* lithium cobalt oxide (LiCo2O3) (C2/m): HSE06 cell volume per atom 8.5 A^3/atom
* intermetallic Hf2W3Al (R-3m): r2SCAN cell volume per atom 17.8 A^3/atom
* BeP2 (beryllium diphosphide) (I4_1/amd): PBE cell volume per atom 15.8 A^3/atom
* K3VSe4 (Cmc21): PBE cell volume per atom 32.7 A^3/atom